KCuHfS3 (space group Cmcm), gap: HSE06, wavelength: 589, thickness: 500 by r2SCAN with independent particles and HSE06's gap, where absorption reaches 1 per μm (remark: by direct transitions alone, 0.07 eV above the indirect gap) -> photon energy at α = 1 × 10⁴ cm⁻¹ 1.71 eV
SrCaS2 (space group P4/nmm, tetragonal) by r2SCAN+rVV10 -> net spin moment 0.00 μB/atom
CeNi5Si3 (space group Cmcm, orthorhombic) by PBEsol -> common logarithm of the Kondo scale T_K in K 2.6, probability of the Ce 4f⁰ configuration (Kondo model) 13 %, 4f hybridization strength averaged over the 3 eV below the Fermi level 109 meV
PaPtTl (space group F-43m, cubic) by PBEsol -> density ρ 14.39 g/cm³, N(E_F) 0.57 per eV per atom
LiBa2AgAs2 (space group P-6m2, hexagonal) by r2SCAN+rVV10 -> density ρ 5.50 g/cm³, energy above the lowest-energy combination of other phases 1 meV/atom, cohesion energy 3.63 eV per atom
TlAuS2 (space group P21/c, monoclinic) by r2SCAN+rVV10 -> density ρ 7.92 g/cm³, energy above the lowest-energy combination of other phases 20 meV/atom
BOBr (space group P41, tetragonal) by r²SCAN -> calculated bandgap 4.85 eV
MnO2 (space group Pbcn, orthorhombic) by r²SCAN -> density ρ 5.32 g/cm³, energy above the lowest-energy combination of other phases 15 meV/atom, cohesion energy 4.96 eV per atom [expt.: MnO2 (phase not stated): density = 5 g/cm³ (298 K), cohesive energy = 4.5 eV per atom]
KLiBeTe2 (space group I-4m2, tetragonal) by r2SCAN+rVV10 -> calculated bandgap 2.58 eV
Ta2V3Fe (space group P63/mmc, hexagonal) by r²SCAN -> atomic volume 14.4 A^3/atom
LaCo2As2 (space group I4/mmm, tetragonal) by r²SCAN -> modulus of rigidity 55 GPa, elastic modulus (E) 140 GPa
PbF3 (space group P1, triclinic) by r2SCAN+rVV10 -> net spin moment 0.00 μB/atom